DFT results

compound & case & method & remark & d(Si–O) of the new bond in the product [angstrom] & d(Ge–H) of the new bond in the product [angstrom] \\
\hline
(100) surface of Si$_{0.5}$Ge$_{0.5}$ in the 2×1 reconstruction with one H at each end of every dimer & etch step (*Ge)(*GeH)(*Si)Si(OH) + H2O(g) + H2O(g) → (*Ge)(*Si)Si(OH)2 + *GeH2 + H2O(g) (H2O breaking the Si-Ge dimer bond, with a second H2O as the proton's relay), initial d(Si–O) = 1.66 Å, d(Si–Si) = 2.36 Å, d(Si–Ge) = 2.40 and 2.46 Å at the reacting Si, 2.46 Å bond cleaved, 1.22 nm² supercell & r2SCAN+rVV10 & one random arrangement of the alloy & 1.64 & 1.53 \\